Simulation summary

1. Y-Sc-Rh compound Y3ScRh4 (Im-3m, No. 229): DFT-PBE DOS within ~0.2 eV of EF 0.470 states/eV per atom, modulus of rigidity (Hill average) 34.16 GPa, E_VRH 93.25 GPa, elastic constant C11 150.9 GPa, elastic constant C12 97.18 GPa, elastic constant C44 40.12 GPa